DFT results

1L-MoSTe/1L-GeBi₂Te₄
functional: HSE06 with r2SCAN's spin-orbit shift
remark: unreliable, as it has next to no gap
theoretical upper sheet's gap: 1.49 eV